We ran transition-state theory on r2SCAN+rVV10 on the reaction Ru(dmpd)2 → C14H21Ru* + H* (by C-H scission; Ru(dmpd)2 = bis(2,4-dimethylpentadienyl)ruthenium) on bare Ru(0001) surface (surface cell area 1.01 nm², p = 10 Pa) (remark: this method missed its lab check on sticking probabilities; crowded by its periodic images) and found that its log10 of the reverse rate constant in s⁻¹ at 250 °C is 5.2 and its log10 of the fraction of impinging molecules that react at 250 °C is 0.0.